First-principles data

| Compound | Symmetry | Theory | Result |
|---|---|---|---|
| tetragonal Ta4BP | I422 | r2SCAN meta-GGA | ρ 14.57 g/cc; nearest-neighbor distance averaged over all atoms 2.517 Å; avg. distance from B to its 10 NNs 2.523 Å; avg. distance from P to its 10 NNs 2.523 Å |
| orthorhombic YSc5Rh3Pd3 | Imm2 | r2SCAN meta-GGA | ρ 7.327 g/cc; nearest-neighbor distance averaged over all atoms 2.786 Å; unit-cell parameter a 4.635 Å; b-axis length 13.93 Å; unit cell dimension c 6.611 Å; avg. distance from Sc to its 8 NNs 2.837 Å |